DFT results

Co4IrRhSi2 (P-4m2) / HSE06 (remark: doubtful: it relaxed to a cell whose proportions differ from the given one's by over 8%) / net magnetic moment μ: 0.78 Bohr magnetons per atom
Cd5Be3S7Te (Cm) / r2SCAN / calculated lowest direct band-gap energy E$_{dir}$: 1.839 eV
InBN$_2$ (P3m1) / rMS-RPBEl / hole effective mass (harmonic mean over directions): 0.343 m_0
α-PbO$_2$, -0.8% uniaxial strain along [001] / HSE06 / calculated E$_g$: 0.24 eV [measured: unstrained PbO2 (β, P42/mnm): optical gap 1.7 eV]
GaS (R$\bar{3}$m), +1% biaxial strain in the (10-10) plane / vdW-DF / hole effective mass (harmonic mean over directions): 0.546 m_0
Ga$_2$Ir$_2$Fe$_2$TiZr (P$\bar{4}$m2) / HSE06 / calculated lowest direct band-gap energy E$_{dir}$: 1.322 eV
C15 ZrCr2 (Fd-3m) / MACE-MPA-0 (machine-learned potential) (remark: without LO-TO splitting) / ω$_{max}$(Γ): 318 cm^-1
TaRuCoCu (Pmmm) / PBEsol / Poisson's ratio ν$_H$ in the Hill approximation: 0.308 / speed of sound (longitudinal, polycrystalline): 5.543 km/s / polycrystalline transverse sound velocity: 2.921 km/s / Debye temperature from elastic constants: 414.4 K